Simulation summary

Fe-langasite Sr3Fe3SbSi2O14; r2SCAN+U; linear pressure coefficient of E_g -2.1 meV/GPa; calculated derivative of the band gap with respect to ln V 0.22 eV; calculated rate of change of the minimum vertical gap with the natural logarithm of volume 0.23 eV; fractional change in magnetic moment per fractional change in volume 0.06; bulk modulus −V(∂P/∂V) 101 GPa
thallium silver copper fluoride Tl2AgCuF8 [P-1]; r2SCAN+U; volume 14.3 Å³/atom